compound & symmetry & theory & remark & result \\
\hline
ordered InP₀.₅As₀.₂₅Sb₀.₂₅ & I4̄ & PBEsol & - & E_form -0.15 eV atom⁻¹ \\
MgRb₂I₂Cl₂ & I4/mmm & r2SCAN+D3(BJ)-ATM & doubtful: the cell and its end members may not have kept one structure & excess enthalpy over a mechanical mixture of I4/mmm Rb₂MgI₄ and I4/mmm Rb₂MgCl₄ 90.10 meV per atom \\